Simulation summary

Formula & Space group & System & Functional & Remark & Result \\
\hline
LiO & Pnma & (001) surface, 6.2 Å film & HISS & - & E_vac − E_VBM 5.60 eV \\
Rb₂CaThSe₄ & P2/m, No. 10 & neutral native Th interstitial (Thᵢ), 32-atom cell & HSE06 & doubtful: the moment doesn't fit the electron count, so bands are partly filled on this k-mesh & calculated largest eigenvalue gap in the neighborhood of the Fermi level 2.225 eV; calculated E_LUMO − E_HOMO 0.000 eV; total magnetization of the cell 1 μB; largest local magnetic moment (spin contribution) 0.180 μB \\
Sc₂ZrN₃ (101̄0) & P3̄m1, No. 164 & 8.3 Å film & HSE06 & - & near-Fermi-level density of states (DOS, window half-width ≈ 0.2 eV) 0.326 states/eV per atom \\
SnSi₁₃ & I4̄m2, No. 119 & neutral native Si interstitial (Siᵢ), 28-atom cell, Sn-rich & r2SCAN & - & ΔEf 3.74 eV \\